Formula	Space group	System	Method	Remark	Result
ordered Mo<sub>0.25</sub>W<sub>0.75</sub>	#40	-	r2SCAN meta-GGA	-	density 16.66 g cm⁻³; mean nearest-neighbour distance 2.599 Å; lattice constant a 5.069 Å; b lattice parameter 7.136 Å; lattice parameter c 7.138 Å; ⟨d⟩ from the Mo site to its 14 NNs 2.938 Å
Pb<sub>2</sub>ScVO<sub>6</sub>	#123	-	PET-OMat-S (machine-learned potential)	without LO-TO splitting	highest Γ-point phonon frequency 704 cm⁻¹
ordered Mg<sub>0.6</sub>Zn<sub>0.4</sub>O	#166	-	DFT-LDA	-	electron effective mass m* 0.29 m_e
AlCu	R-3m	-	revTPSS	-	electronic density of states near the Fermi level (within about 0.2 eV) 0.305 states/eV per atom; mean Fermi speed 9.527 10⁵ m/s
InBPSb	#25	-	PET-MAD-S 1.6 (machine-learned potential)	-	formation energy 0.13 eV per atom
Pd<sub>2</sub>CuAl	#187	at 4 GPa	DFT (PBE)	-	volume per atom 14.1 A^3/atom
CrIr3Si4	R3	-	PET-OMat-S (machine-learned potential)	-	min. optical phonon freq. at Γ (imag. as negative) 83.57 cm⁻¹
CuInIr<sub>4</sub>O<sub>8</sub>	#216	+2.4% uniaxial strain along [110], other dimensions held	DFT (PBE)	-	mean nearest-neighbour distance 2.106 Å; shortest Ir nearest-neighbour distance 2.083 Å; longest Ir bond length in the first coordination shell 2.106 Å